First-principles data

Crystal	Space group	Case	Method	Remark	Result
Ge2S3Te	-	sheet	DFT-PBEsol	-	mean density of states in a window of roughly ±0.4 eV centred on EF 0.244 states/eV per atom
monoclinic Zr₃MoRu₂Si₃	Cm	neutral Si(Ru) defect, 27-atom cell	DFT-r2SCAN	-	mean density of states in a window of roughly ±0.4 eV centred on EF 0.369 states/eV per atom
orthorhombic WP₂ (tungsten diphosphide)	Cmc2₁	Au(W) defect, 8.33% Au	TASK	doubtful: the average over energy may be far from the value at the Fermi level itself, and can even change the other way	mean density of states in a window of roughly ±0.4 eV centred on EF 0.184 states/eV per atom
TaNiRh	C2	-	DFT-PBEsol	-	mean density of states in a window of roughly ±0.4 eV centred on EF 0.649 states/eV per atom
orthorhombic Ti₄NiAl₇	Immm	-	r2SCAN-L	-	mean density of states in a window of roughly ±0.4 eV centred on EF 0.551 states/eV per atom
antiperovskite Ti₃AlC	-	substitutional vanadium impurity at the titanium site, 1 in 24	r2SCAN+D3(BJ)	-	mean density of states in a window of roughly ±0.4 eV centred on EF 0.665 states/eV per atom
Zr2TiPd5	I4/mmm	-	DFT-PBEsol	-	mean density of states in a window of roughly ±0.4 eV centred on EF 0.662 states/eV per atom; largest normal-mode wavenumber at the simulation cell's Brillouin-zone center 246.6 cm-1
hexagonal SrNi₂Ge	P6₃/mmc	neutral Srᵢ defect, 32-atom cell	vdW-DF-cx	-	mean density of states in a window of roughly ±0.4 eV centred on EF 0.659 states/eV per atom